Simulation summary

According to r2SCAN meta-GGA, CuGaO8S2 in C2/m has a 3d-projected electron count per Cu site in the occupied bands of 9.7, an occupied Cu 3d band centre relative to the VBM of -0.47 eV, a 4s-projected electron count per Ga site in the occupied bands of 0.5, an occupied Ga 4s band centre relative to the VBM of -11.56 eV, a 4p-projected electron count per Ga site in the occupied bands of 0.7 and an occupied Ga 4p band centre relative to the VBM of -8.67 eV.

At the r2SCAN meta-GGA level, AgKS4Y2 in Cmcm shows a 3p-projected electron count per K site in the occupied bands of 6.0, an occupied K 3p band centre relative to the VBM of -13.26 eV, a 4d-projected electron count per Ag site in the occupied bands of 9.7, an occupied Ag 4d band centre relative to the VBM of -3.81 eV, a 4d-projected electron count per Y site in the occupied bands of 1.8 and a 3p-projected electron count per S site in the occupied bands of 4.9.

According to r2SCAN meta-GGA, Ir3Te4S2 in C2/m has a 3p-projected electron count per S site in the occupied bands of 4.5 and an occupied S 3p band center relative to the Fermi level of -4.05 eV.

According to r2SCAN meta-GGA, MgGa4Al4 in I4/mmm has a 4s-projected electron count per Ga site in the occupied bands of 1.2, an occupied Ga 4s band center relative to the Fermi level of -5.63 eV, a 4p-projected electron count per Ga site in the occupied bands of 2.0, an occupied Ga 4p band center relative to the Fermi level of -4.31 eV, a 3p-projected electron count per Al site in the occupied bands of 2.1 and an occupied Al 3p band center relative to the Fermi level of -4.40 eV.

At the r2SCAN meta-GGA level, Co6VW in P-6m2 shows a 3d-projected electron count per V site in the occupied bands of 3.9, an occupied V 3d band center relative to the Fermi level of -2.52 eV, a 5d-projected electron count per W site in the occupied bands of 5.1, an occupied W 5d band center relative to the Fermi level of -3.71 eV, a 3d-projected electron count per Co site in the occupied bands of 7.9 and an occupied Co 3d band center relative to the Fermi level of -2.24 eV.

At the r2SCAN meta-GGA level, Co3Ga2Y in P-62m shows a 4p-projected electron count per Ga site in the occupied bands of 2.5 and an occupied Ga 4p band center relative to the Fermi level of -3.25 eV.

According to r2SCAN meta-GGA, Pd12In3Ga in P4/mmm has a 4d-projected electron count per Pd site in the occupied bands of 9.3, an occupied Pd 4d band center relative to the Fermi level of -2.54 eV, a 5s-projected electron count per In site in the occupied bands of 1.1, an occupied In 5s band center relative to the Fermi level of -6.00 eV, a 5p-projected electron count per In site in the occupied bands of 1.9 and an occupied In 5p band center relative to the Fermi level of -3.61 eV.

At the r²SCAN+U level, CaNiAs2O7 in P21/c shows a 3d-projected electron count per Ni site in the occupied bands of 8.2, an occupied Ni 3d band centre relative to the VBM of -2.24 eV, a 4s-projected electron count per As site in the occupied bands of 0.5, an occupied As 4s band centre relative to the VBM of -8.82 eV, a 4p-projected electron count per As site in the occupied bands of 1.2 and an occupied As 4p band centre relative to the VBM of -4.92 eV.

At the r2SCAN meta-GGA level, BiPd8Si2 in C2/m shows a 4d-projected electron count per Pd site in the occupied bands of 9.3, an occupied Pd 4d band center relative to the Fermi level of -3.13 eV, a 3p-projected electron count per Si site in the occupied bands of 2.6, an occupied Si 3p band center relative to the Fermi level of -4.70 eV, a 6s-projected electron count per Bi site in the occupied bands of 1.7 and an occupied Bi 6s band center relative to the Fermi level of -11.42 eV.

At the r2SCAN meta-GGA level, Sr2TiO(AsO4)2 in Cc shows a 3d-projected electron count per Ti site in the occupied bands of 1.9, an occupied Ti 3d band centre relative to the VBM of -2.82 eV, a 4s-projected electron count per As site in the occupied bands of 0.5, an occupied As 4s band centre relative to the VBM of -8.02 eV, a 4p-projected electron count per As site in the occupied bands of 1.2 and an occupied As 4p band centre relative to the VBM of -4.45 eV.

According to r²SCAN+rVV10, Ge2S4Si in P2_1/c has a 4s-projected electron count per Ge site in the occupied bands of 1.8, an occupied Ge 4s band centre relative to the VBM of -5.89 eV, a 4p-projected electron count per Ge site in the occupied bands of 1.8, a 3p-projected electron count per Si site in the occupied bands of 2.2, a 3p-projected electron count per S site in the occupied bands of 4.5 and an occupied S 3p band centre relative to the VBM of -2.61 eV.

According to r2SCAN meta-GGA, SrRh6SiBi3 in P-6m2 has a 6p-projected electron count per Bi site in the occupied bands of 3.3 and an occupied Bi 6p band center relative to the Fermi level of -3.97 eV.

At the r²SCAN+rVV10 level, C10H5ClO3 in P-1 shows a 3p-projected electron count per Cl site in the occupied bands of 5.1 and an occupied Cl 3p band centre relative to the VBM of -3.56 eV.

At the r²SCAN+rVV10 level, Ag2Br4K in C2/c shows a 3p-projected electron count per K site in the occupied bands of 6.0, an occupied K 3p band center relative to the Fermi level of -12.94 eV, a 4d-projected electron count per Ag site in the occupied bands of 9.8, an occupied Ag 4d band center relative to the Fermi level of -3.07 eV, a 4p-projected electron count per Br site in the occupied bands of 5.5 and an occupied Br 4p band center relative to the Fermi level of -2.44 eV.

At the r2SCAN meta-GGA level, FeIrRhZn in F-43m shows a 3d-projected electron count per Zn site in the occupied bands of 10 and an occupied Zn 3d band center relative to the Fermi level of -6.89 eV.

According to r2SCAN meta-GGA, Hf2Pd3Pt in P4mm has a 5d-projected electron count per Hf site in the occupied bands of 2.8, an occupied Hf 5d band center relative to the Fermi level of -2.75 eV, a 4d-projected electron count per Pd site in the occupied bands of 9.3, an occupied Pd 4d band center relative to the Fermi level of -3.08 eV, a 5d-projected electron count per Pt site in the occupied bands of 9.0 and an occupied Pt 5d band center relative to the Fermi level of -3.28 eV.

At the r2SCAN meta-GGA level, Sr2Ni15Zn2 in R-3m shows a 3d-projected electron count per Ni site in the occupied bands of 8.9, an occupied Ni 3d band center relative to the Fermi level of -1.94 eV, a 3d-projected electron count per Zn site in the occupied bands of 10 and an occupied Zn 3d band center relative to the Fermi level of -7.55 eV.

At the r2SCAN meta-GGA level, CdNi4Th in F-43m shows a 6d-projected electron count per Th site in the occupied bands of 3.5, an occupied Th 6d band center relative to the Fermi level of -3.05 eV, a 5f-projected electron count per Th site in the occupied bands of 0.7, an occupied Th 5f band center relative to the Fermi level of -1.79 eV, a 3d-projected electron count per Ni site in the occupied bands of 8.9 and an occupied Ni 3d band center relative to the Fermi level of -1.79 eV.

At the r2SCAN meta-GGA level, Pd3Te4 in C2/m shows a 4d-projected electron count per Pd site in the occupied bands of 9.2, an occupied Pd 4d band center relative to the Fermi level of -3.50 eV, a 5s-projected electron count per Te site in the occupied bands of 1.9, an occupied Te 5s band center relative to the Fermi level of -11.82 eV, a 5p-projected electron count per Te site in the occupied bands of 4.1 and an occupied Te 5p band center relative to the Fermi level of -3.65 eV.

At the r²SCAN+rVV10 level, La3OSb2 in Pnma shows a 5d-projected electron count per La site in the occupied bands of 1.8, an occupied La 5d band center relative to the Fermi level of -2.96 eV, a 4f-projected electron count per La site in the occupied bands of 0.2, an occupied La 4f band center relative to the Fermi level of -2.68 eV, a 5s-projected electron count per Sb site in the occupied bands of 1.5 and an occupied Sb 5s band center relative to the Fermi level of -9.22 eV.

At the r2SCAN meta-GGA level, Co12La2Si7 in P-6 shows a 5d-projected electron count per La site in the occupied bands of 2.5, an occupied La 5d band center relative to the Fermi level of -3.06 eV, a 4f-projected electron count per La site in the occupied bands of 0.2, an occupied La 4f band center relative to the Fermi level of -1.89 eV, a 3d-projected electron count per Co site in the occupied bands of 7.9 and an occupied Co 3d band center relative to the Fermi level of -2.00 eV.

At the r2SCAN meta-GGA level, Ba2CaWO6 in R-3 shows a 5p-projected electron count per Ba site in the occupied bands of 5.9, an occupied Ba 5p band centre relative to the VBM of -10.63 eV, a 5d-projected electron count per W site in the occupied bands of 3.1, an occupied W 5d band centre relative to the VBM of -3.77 eV, a 2p-projected electron count per O site in the occupied bands of 5.1 and an occupied O 2p band centre relative to the VBM of -1.75 eV.

At the r²SCAN+rVV10 level, Ge2SeSnTe2 in Cmc2_1 shows a 5s-projected electron count per Te site in the occupied bands of 1.8, an occupied Te 5s band centre relative to the VBM of -11.11 eV, a 5p-projected electron count per Te site in the occupied bands of 4.2, an occupied Te 5p band centre relative to the VBM of -2.66 eV, a 4p-projected electron count per Se site in the occupied bands of 4.4 and an occupied Se 4p band centre relative to the VBM of -3.36 eV.

According to r²SCAN+rVV10, Br6GeSnTl2 in P2_1/c has a 6s-projected electron count per Tl site in the occupied bands of 2.0, an occupied Tl 6s band centre relative to the VBM of -4.83 eV, a 6p-projected electron count per Tl site in the occupied bands of 0.8, a 5s-projected electron count per Sn site in the occupied bands of 1.9, an occupied Sn 5s band centre relative to the VBM of -5.91 eV and a 5p-projected electron count per Sn site in the occupied bands of 1.5.